Simulation summary

At the HSE06 level, a substitutional hafnium impurity at the aluminum site neighboring a substitutional gallium impurity at the aluminum site (Hf$_\text{Al}$–Ga$_\text{Al}$) in wurtzite AlN (charge 0, spin 1/2, about C1 symmetry, nucleus: Al with 4 N at 1.90 to 1.92 Å, 2.98 Å from the atom with the most spin) (remark: the isotropic part lacks core polarization) shows an isotropic hyperfine parameter a for ²⁷Al of 7.69 MHz and a ²⁷Al dipolar hyperfine coupling b (A$_∥$ = a$_{iso}$ + 2b) of 7.99 MHz.
At the DD-PBE0 on HSE06 geometries level, interstitial ruthenium (Ru$_\text{i}$) in alpha-Al$_2$O$_3$ (space group R-3c, #167) (charge -1, spin 1/2, about C1 symmetry, nucleus: Al with 6 O at 1.80 to 1.99 Å, 4.55 Å from the atom with the most spin) (remark: this charge is never the stable one; the isotropic part lacks core polarization) shows an isotropic hyperfine parameter a for ²⁷Al of 31.0 MHz and a ²⁷Al dipolar hyperfine coupling b (A$_∥$ = a$_{iso}$ + 2b) of 1.75 MHz.